Computed values

Calculations on a 2D sheet of zirconium vanadium sulfide (ZrVS4) with LDA yield a work function φ of 5.92 eV.
With GGA-PBEsol, we obtain for a 2D sheet of hafnium vanadium sulfide (HfVS4) a work function φ of 5.80 eV.
With GGA-PBEsol, we obtain for a 2D sheet of niobium tungsten sulfide (NbWS4) (uniaxial strain of -1% in the sheet plane, transverse to the shortest primitive vector) a work function φ of 5.95 eV.
With GGA-PBE, we obtain for a sheet of Nb2Se3Te (+2% biaxial strain in its plane) (remark: doubtful) a work function φ of 5.46 eV.
Calculations on a 2D sheet of GaKSSe with LDA (remark: doubtful) yield a work function φ of 6.05 eV.
Calculations on a 2D sheet of molybdenum tin sulfide (MoSnS4) (at the lattice parameters of ZrSnS4) with r²SCAN yield a work function φ of 5.91 eV.
With GGA-PBEsol, we obtain for a sheet of CuSnO2 (+0.75% biaxial strain in its plane) (remark: doubtful) a work function φ of 5.26 eV.
Calculations on a 2D sheet of NbSSe (uniaxial strain of +4.5% in the sheet plane, transverse to the shortest primitive vector, no Poisson relaxation) with GGA-PBEsol (remark: doubtful) yield a work function φ of 5.75 eV.
With r²SCAN, we obtain for a sheet of NbWS3Se (remark: doubtful) a work function φ of 6.00 eV.
With GGA-PBE, we obtain for a 2D sheet of VSSe (at the lattice parameters of MoSSe) (remark: doubtful) a work function φ of 5.75 eV.
Calculations on a 2D sheet of tantalum sulfide (TaS2) (under an in-plane biaxial strain of +4%) with r²SCAN yield a work function φ of 5.15 eV.
Calculations on a 2D sheet of Zr2SSe3 (at the lattice parameters of Mo2SSe3) with LDA (remark: doubtful) yield a work function φ of 5.64 eV.
With GGA-PBEsol, we obtain for a 2D sheet of Pt2SeTe (remark: doubtful) a work function φ of 4.43 eV.
With WC, we obtain for a 2D sheet of titanium fluoride (TiF3) a work function φ of 4.68 eV.
Calculations on a 2D sheet of Pt2STe (uniaxially strained by -0.5% along a shortest lattice vector) with r²SCAN (remark: doubtful) yield a work function φ of 4.70 eV.
Calculations on a sheet of HfTiSe2Te2 with GGA-PBE yield a work function φ of 4.98 eV.
With revPBE+D3(BJ), we obtain for a sheet of La2O2In2Se3S (on the lattice of La2O2Bi2Se3S) a work function φ of 6.07 eV.
Calculations on a 2D sheet of vanadium sulfide (VS2) (uniaxial strain of +3% in the sheet plane, transverse to the shortest primitive vector, no Poisson relaxation) with GGA-PBEsol yield a work function φ of 6.00 eV.
Calculations on a sheet of ZrTe2 with HSE (remark: doubtful: this k-mesh is coarse for a metal) yield a work function φ of 4.86 eV.
With optB88-vdW, we obtain for a sheet of ZrSnSe4 (+2% uniaxial strain in its plane, at right angles to a shortest lattice vector, other dimensions held) a work function φ of 6.27 eV.
With GGA-PBEsol, we obtain for a 2D sheet of tin mercury selenide (SnHgSe2) (remark: doubtful) a work function φ of 4.68 eV.
With r²SCAN, we obtain for a 2D sheet of tungsten rhenium oxide (WReO6) (remark: doubtful) a work function φ of 6.95 eV.
Calculations on a 2D sheet of niobium tungsten selenide (NbWSe4) (at the lattice parameters of NbWS4) with r²SCAN yield a work function φ of 5.51 eV.
Calculations on a 2D sheet of iron selenide (FeSe) with LDA (remark: doubtful) yield a work function φ of 4.62 eV.
Calculations on a 2D sheet of TiSSe with PBE+SOC yield a work function φ of 5.46 eV.
With GGA-PBE, we obtain for a 2D sheet of LiSbSe2 (remark: doubtful) a work function φ of 4.62 eV.
Calculations on a 2D sheet of MoSeTe with GGA-PBE yield a work function φ of 4.61 eV.
With PW91, we obtain for a 2D sheet of CeOTe (remark: doubtful) a work function φ of 5.32 eV.
With GGA-PBEsol, we obtain for a 2D sheet of NiAsS3 (at the lattice parameters of NiPS3) a work function φ of 4.82 eV.
With GGA-PBEsol, we obtain for a 2D sheet of sodium tantalum sulfide (NaTa2S4) a work function φ of 5.70 eV.
Calculations on a sheet of NbWTe4 (+1% biaxial strain in its plane) with r²SCAN yield a work function φ of 5.06 eV.
With r²SCAN, we obtain for a 2D sheet of niobium selenide (NbSe2) a work function φ of 5.69 eV.